DFT results

1. Ru(cod)(CO)3 adsorbed on Ru(0001) precovered with 7.5 O per nm², 1.59 nm² cell, cod: 1,5-cyclooctadiene: rev-vdW-DF2 (remark: a ligand is bound by another atom than usual) longest C-O bond length within the adsorbate 1.25 Å
2. Rh(acac)(cod) adsorbed on Rh(211) precovered with 5.6 CH3 per nm², 1.78 nm² cell, acac: acetylacetonate, cod: 1,5-cyclooctadiene: rev-vdW-DF2 longest C-O bond length within the adsorbate 1.35 Å, longest Rh-C bond length within the adsorbate 2.23 Å, C-H bond length within the adsorbate 1.16 Å